Calculated properties

Calculations on tetragonal BaAg3Pb (I4mm) with r2SCAN yield a density of states within about 0.2 eV of the Fermi level of 0.458 states/eV per atom.

Calculations on La3RhAl3Ge2 (P-62m) with WC yield a density of states within about 0.2 eV of the Fermi level of 0.383 states/eV per atom.

Calculations on YPb2 (Cmcm) with vdW-DF3-opt2 yield a density of states within about 0.2 eV of the Fermi level of 0.515 states/eV per atom.

Calculations on tetragonal VPt2 (I4/mmm) with HSE06 yield a density of states within about 0.2 eV of the Fermi level of 0.453 states/eV per atom and a mean Fermi velocity of 4.578 10⁵ m/s.

Calculations on TiW2CN2 (Cm) with r2SCAN yield a density of states within about 0.2 eV of the Fermi level of 0.081 states/eV per atom, a Drude plasma energy (mean over directions) of 1.595 eV and a resistivity times mean free path, ρλ (mean over directions) of 81.80 10⁻¹⁶ Ω m².

With PBEsol, we obtain for trigonal TiMo3CN3 (P3m1) (remark: doubtful: the average over energy may be far from the value at the Fermi level itself, and can even change the other way) a density of states within about 0.2 eV of the Fermi level of 0.415 states/eV per atom.

Calculations on ZrSi2-type hafnium digermanide (under biaxial strain of +0.75% in the (001) plane) with HSE06 yield a density of states within about 0.2 eV of the Fermi level of 0.250 states/eV per atom, an energy relative to the unstrained cell of 1.222 meV/atom and a mean in-plane stress, positive in tension of 1.609 GPa.

With vdW-DF3-opt2, we obtain for Ti4CN3 (R-3m) a density of states within about 0.2 eV of the Fermi level of 0.370 states/eV per atom.

Calculations on orthorhombic MoPd (Pmma) with revTPSS yield a density of states within about 0.2 eV of the Fermi level of 0.821 states/eV per atom and a mean Fermi velocity of 3.728 10⁵ m/s.

With SCAN+rVV10, we obtain for trigonal Zr3Se4Te2 (P-3m1) a density of states within about 0.2 eV of the Fermi level of 0.162 states/eV per atom.

Calculations on hexagonal ordered Mg0.5Cd1.5Pd (P6/mmm) with WC yield a density of states within about 0.2 eV of the Fermi level of 0.399 states/eV per atom.

Calculations on monoclinic In2BNP2 (Cm) (-2.25% uniaxial strain parallel to [001]) with optPBE-vdW yield a density of states within about 0.2 eV of the Fermi level of 0.034 states/eV per atom, an energy relative to the unstrained cell of 2.980 meV/atom and a uniaxial stress, positive in tension of -2.355 GPa.

With HSE12+SOC, we obtain for tetragonal TiMoGe (I4/mmm) a density of states within about 0.2 eV of the Fermi level of 0.461 states/eV per atom.

Calculations on tetragonal dimanganese arsenide (P4/nmm) with r2SCAN yield a density of states within about 0.2 eV of the Fermi level of 0.515 states/eV per atom, a spin polarisation near the Fermi level of -6.70 % and a largest spin moment on one atom of 4.009 μB. Experiment gives it an ordered moment of 3.7 μB (Cu2Sb (C38) type, for Mn, 298 K, A site, neutron diffraction).

With LDA, we obtain for rhombohedral Mo3Co3Al2 (R32) (at 12 GPa) a density of states within about 0.2 eV of the Fermi level of 0.840 states/eV per atom.

Calculations on BaAu2Ga2 (I4/mmm) (+1.5% uniaxial strain along [001]) with rSCAN yield a density of states within about 0.2 eV of the Fermi level of 0.530 states/eV per atom.

With rev-vdW-DF2, we obtain for HfV2S3Se3 (P3m1) (on the lattice of HfSn2S3Se3) a density of states within about 0.2 eV of the Fermi level of 0.774 states/eV per atom, a spin polarisation near the Fermi level of 85.34 % and a largest spin moment on one atom of 1.373 μB.

With r2SCAN, we obtain for TaRh2B4 (Immm) (+1.5% uniaxial strain along [001], other dimensions held) a density of states within about 0.2 eV of the Fermi level of 0.212 states/eV per atom, an energy relative to the unstrained cell of 3.675 meV/atom and a uniaxial stress, positive in tension of 8.151 GPa.

Calculations on MoSi2-type Au2Al (+0.8% uniaxial strain parallel to [110]) with OFR2 yield a density of states within about 0.2 eV of the Fermi level of 0.241 states/eV per atom, a mean Fermi velocity of 11.57 10⁵ m/s, an energy relative to the unstrained cell of 0.337 meV/atom and a uniaxial stress, positive in tension of 0.817 GPa.

With AM05, we obtain for InGa (P4/mmm) a density of states within about 0.2 eV of the Fermi level of 0.406 states/eV per atom.

With v2-sregTM, we obtain for tetragonal La2Rh4CuNiB2 (I4/mmm) a density of states within about 0.2 eV of the Fermi level of 0.475 states/eV per atom.

With r²SCAN+SOC, we obtain for monoclinic Pt2AgAu (P2/m) (under biaxial strain of -1% in the (001) plane) a density of states within about 0.2 eV of the Fermi level of 0.448 states/eV per atom, a mean Fermi velocity of 6.465 10⁵ m/s, an energy relative to the unstrained cell of 3.410 meV/atom and a mean in-plane stress, positive in tension of -3.586 GPa.

With r²SCAN+SOC, we obtain for RuAl (P2/m) a density of states within about 0.2 eV of the Fermi level of 0.493 states/eV per atom.

With optB88-vdW, we obtain for trigonal Fe5Pb (P-3m1) a density of states within about 0.2 eV of the Fermi level of 0.684 states/eV per atom, a spin polarisation near the Fermi level of -23.51 % and a largest spin moment on one atom of 2.482 μB.

Calculations on trigonal Sc3TiSn2N2 (P3m1) with optB88-vdW yield a density of states within about 0.2 eV of the Fermi level of 0.412 states/eV per atom.

With LDA, we obtain for tetragonal ordered Cs0.5K0.5TlPb (P4mm) (remark: doubtful) a density of states within about 0.2 eV of the Fermi level of 0.286 states/eV per atom.

Calculations on HfZrIn (P4/nmm) (-2.4% biaxial strain in the (110) plane) with BEEF-vdW yield a density of states within about 0.2 eV of the Fermi level of 0.866 states/eV per atom, an energy relative to the unstrained cell of 19.87 meV/atom and a mean in-plane stress, positive in tension of -5.915 GPa.

With r2SCAN, we obtain for tetragonal LaZrCo2 (P4/mmm) a density of states within about 0.2 eV of the Fermi level of 1.004 states/eV per atom.

Calculations on hexagonal SrPdGa (P-6m2) with BLYP yield a density of states within about 0.2 eV of the Fermi level of 0.678 states/eV per atom.

Calculations on tetragonal Zr3Te2 (I4/mmm) with rev-vdW-DF2 yield a density of states within about 0.2 eV of the Fermi level of 0.601 states/eV per atom.

Calculations on hexagonal TaRuCo (P6_3/mmc) with PBEsol yield a density of states within about 0.2 eV of the Fermi level of 0.657 states/eV per atom, a shear modulus (Hill average) of 113.9 GPa, a Young's modulus (Hill average) of 301.3 GPa, an elastic constant C11 of 488.1 GPa, an elastic constant C12 of 206.4 GPa and an elastic constant C13 of 165.4 GPa.

With r2SCAN, we obtain for L12 Mn3Pt (Pm-3m) (-1.2% uniaxial strain along [110]) a density of states within about 0.2 eV of the Fermi level of 0.687 states/eV per atom, a mean Fermi velocity of 3.497 10⁵ m/s, a spin polarisation near the Fermi level of -55.49 %, a largest spin moment on one atom of 4.066 μB, an energy relative to the unstrained cell of -0.231 meV/atom and a uniaxial stress, positive in tension of -0.437 GPa. Experimentally, unstrained Mn3Pt (Cu3Au type, Pm-3m) has an ordered moment of 3 μB (for Mn, 77 K, atomically ordered).